Simulation summary

When Pb₃Te₄ in #12 is calculated with HSE06, the lowest zone-center optical phonon frequency (negative if imaginary) is 21.93 cm⁻¹.
When Rb₂K₂ZnBi₂ in #166 is calculated with PET-OMat-S (machine-learned potential), the lowest zone-center optical phonon frequency (negative if imaginary) is 17.20 cm⁻¹.
When CoPd3Au2Sn8 in Pm is calculated with PET-OMat-S (machine-learned potential), the lowest zone-center optical phonon frequency (negative if imaginary) is 40.50 cm⁻¹.
We ran PET-OMAD-S (machine-learned potential) on Cu₄LiAl in #12 and found that its lowest zone-center optical phonon frequency (negative if imaginary) is 127.6 cm⁻¹.
When BaTeH₆ in #5 is calculated with PBEsol, the lowest zone-center optical phonon frequency (negative if imaginary) is 63.96 cm⁻¹.
We ran PBEsol on HgZn₃S₄ in #156 (biaxially strained by +1% in the (0001) plane) and found that its lowest zone-center optical phonon frequency (negative if imaginary) is 30.08 cm⁻¹.
We ran HSE12 on ZnRh7 in Fm-3m and found that its lowest zone-center optical phonon frequency (negative if imaginary) is 118.8 cm⁻¹.
We ran CHGNet 0.3.0 (machine-learned potential) on TlNiInF6 in P312 and found that its lowest zone-center optical phonon frequency (negative if imaginary) is 23.21 cm⁻¹.
When Mg₂AgGaTe₃Se in #8 is calculated with SevenNet-0 (machine-learned potential), the lowest zone-center optical phonon frequency (negative if imaginary) is 39.81 cm⁻¹.
When Co3Ir2Si5 in P4/mmm is calculated with PET-OMat-S (machine-learned potential), the lowest zone-center optical phonon frequency (negative if imaginary) is -25.98 cm⁻¹.
We ran r2SCAN+D3(BJ) on CH7Ga3O in P-1 and found that its lowest zone-center optical phonon frequency (negative if imaginary) is 33.33 cm⁻¹.
When SiHBr₃ in #173 (2 GPa) is calculated with PET-OMAD-S+D3(BJ) (machine-learned potential), the lowest zone-center optical phonon frequency (negative if imaginary) is 49.98 cm⁻¹.